DFT results

Within r2SCAN+rVV10, the reaction SiH3CH3(g) → SiH2CH3* + H* (dissociative adsorption) at two bonded surface atoms (bare Si and bare Si) on otherwise hydrogen-terminated Si(110) surface (1.25 nm² slab cell) (remark: not checked against measurements) is found to have an energy of adsorption before reaction, with negative values for bound states of -0.51 eV and an energy of the product relative to the separated reactants of -2.40 eV.

Within optB88-vdW//rev-vdW-DF2, N(CH3)3 on Ru(0001) (remark: the same calculation in rev-vdW-DF2 missed its lab check on binding energies) is found to have a Gibbs adsorption energy within the harmonic approximation at 200 °C and 10 Pa of -0.07 eV, a Gibbs adsorption energy within the harmonic approximation at 300 °C and 10 Pa of 0.19 eV and a Gibbs adsorption energy within the harmonic approximation at 400 °C and 10 Pa of 0.44 eV.

subsurface interstitial O under the Rh(100) surface (the most weakly bound atom of an adsorbed layer of 10.4 O atoms/nm² (6 per cell), with the others left on the surface, most stable site up to 2.15 Å deep) was studied in rev-vdW-DF2 (remark: the layer reconstructs the surface, and other reconstructions may be lower), where its frequency ν of the softest of the three localized O modes with the host held fixed equals 321 1/cm, its intermediate frequency among the three frozen-host vibrational modes of the oxygen atom equals 465 1/cm and its O local vibrational mode (LVM) frequency, highest of three, host frozen equals 547 1/cm.

Bis(tert-butylimido)bis(dimethylamido)molybdenum adsorbed on AlN(0001) with a mixed 3:1 NH2:NH3 termination, one group on every top Al atom (lateral cell area: 1.00 nm²) was studied in r2SCAN+rVV10 (remark: crowded by its periodic images; the polar slab has an unscreened field), where its shortest H_mol···H_surf contact equals 2.16 Å and its net molecular charge in the adsorbed state (Bader partitioning) equals -0.01 e.

atomic Cl adsorbed on GaN(10-10), with one OH on each top Ga and one H on each top N (coverage 1.01 per nm²) was studied in RPBE-D3//r2SCAN+rVV10 (remark: not checked against measurements), where its E_ad (negative values indicate attraction to the surface) equals -0.88 eV and its adsorption energy with respect to 1/2 Cl2(g) equals 0.41 eV.

Within B2GP-PLYP-D3(BJ)//ωB97X-D3(BJ), dissociative electron ionisation of an isolated RuF(CO) molecule giving neutral Ru(CO), F⁺ and 2 outgoing electrons (remark: not checked against measurements) is found to have an E_th (thermochemical, 0 K) of 21.58 eV.

the O-site N dopant in amorphous InGaZnO (In/Ga/Zn = 2/1/1) (O site, original bond lengths 1.84 Å (Ga), 1.86 Å (Zn), 2.14 Å (In)) was studied in HISS (remark: a learned potential made the glass; not checked against measurements, and a related check on crystals missed; a single hole may be bound too weakly; one site in one model; includes a lasting rearrangement of the glass), where its effective correlation energy U_eff equals -0.66 eV.

HfI4 adsorbed on clean (110) facet of W (lateral cell area: 1.13 nm²) was studied in RPBE//r2SCAN+rVV10 (remark: not checked against measurements), where its molecular adsorption energy (negative if bound) equals -2.66 eV.

the formation of [NbCl6]⁻ from [NbCl5(H2O)] and Cl⁻ in water with release of H2O was studied in ωB97M-V/C-PCM//B3LYP-D4 with no outer waters (remark: the same calculation in ωB97M-V/SMD missed its lab check), where its base-10 logarithm of the binding constant K at 25 °C equals 7.5.

Within ωB97M-V//ωB97X-D3(BJ), the gas-phase ion-pair formation e⁻ + Mo(EtCp)2H → Mo(EtCp)2⁺ + H⁻ + e⁻ (remark: not checked against measurements) is found to have an E_th (thermochemical, 0 K) of 7.53 eV.

O vacancy (V_O) in an MIM stack of monoclinic HfO2(010) with TiN(001) electrodes, 3.7 more O atoms/nm² (within the monoclinic HfO2 layer, d = 9.2 Å from the electrode's outermost plane, interface 2, 3 Hf neighbours, 9.4×10¹³ cm^-2) was studied in LAK (remark: one site in one model; another charge is nearly as low), where its defect charge state q at the Fermi level of the electrode equals 1 e and its electron transfer to the electrode from the defect (QTAIM/Bader), number of electrons equals 0.58.

An O atom (bonded to 2 Ga; 2.91 Å from the defect) at an O vacancy holding one H (charge -1; as H on metal; the missing O was bonded to 3 Ga; nearest metals Ga at 1.8 Å, Ga at 2.4 Å, Ga at 2.5 Å, Ga at 2.6 Å and Zn at 3.0 Å) in amorphous oxide of Ga and Zn in the atomic ratio 2:1 was studied in LAK on r2SCAN geometries (remark: such values missed their lab check; a learned potential made the glass; metals trap two of the electrons, and in HSE06 such forms are almost never as stable as charge +1), where its ¹⁷O QCC (C_Q) equals -4.93 MHz.